Simulation summary

Q: What does r2SCAN meta-GGA give for ZrCu2Al5 (space group I4/mmm)?
A: The formation energy per atom is -0.4 eV/atom.

Q: What does r2SCAN meta-GGA give for ZnSc2O4 (space group Pnma, orthorhombic)?
A: The formation energy per atom is -3.1 eV/atom.

Q: What does r²SCAN+rVV10 give for SrNi2As2 (space group I4/mmm, tetragonal)?
A: The formation energy per atom is -0.7 eV/atom.

Task: estimate the r2SCAN meta-GGA result for LaMnSi2 (space group Cmcm).
Answer: formation energy per atom -0.7 eV/atom

Q: What does r2SCAN meta-GGA give for CaHg3 (space group P63/mmc, hexagonal)?
A: The formation energy per atom is -0.4 eV/atom.
Measurements on it find a formation enthalpy of -180 kJ/mol (298 K, Knudsen effusion mass spectrometry).

Q: What does r2SCAN meta-GGA give for PbGa2O4 (space group Ama2, orthorhombic)?
A: The formation energy per atom is -1.8 eV/atom.

Q: What does r2SCAN meta-GGA give for TaON (space group C2/m, monoclinic)?
A: The formation energy per atom is -2.1 eV/atom.

Task: estimate the r2SCAN meta-GGA result for CuIn3P2S2 (space group P-4m2, tetragonal).
Answer: formation energy per atom -0.5 eV/atom

Task: estimate the r2SCAN meta-GGA result for Hf3RhC2 (space group P63/mmc).
Answer: formation energy per atom -0.9 eV/atom

Task: estimate the r²SCAN+rVV10 result for GaGeSe (space group R-3m).
Answer: formation energy per atom -0.4 eV/atom

Task: estimate the r2SCAN meta-GGA result for TbMnSi2 (space group Cmcm, orthorhombic).
Answer: formation energy per atom -0.7 eV/atom

Task: estimate the r2SCAN meta-GGA result for Hf5GaSn3 (space group P63/mcm, hexagonal).
Answer: formation energy per atom -0.5 eV/atom

Q: What does r2SCAN meta-GGA give for Mg2ZnO3 (space group Immm, orthorhombic)?
A: The formation energy per atom is -2.5 eV/atom.

Task: estimate the r2SCAN meta-GGA result for TaAl2 (space group Pnma, orthorhombic).
Answer: formation energy per atom -0.3 eV/atom

Q: What does r2SCAN meta-GGA give for YRh3Si2 (space group Imma, orthorhombic)?
A: The formation energy per atom is -1.1 eV/atom.

Q: What does r2SCAN meta-GGA give for Y3ThN4 (space group Cmmm, orthorhombic)?
A: The formation energy per atom is -1.9 eV/atom.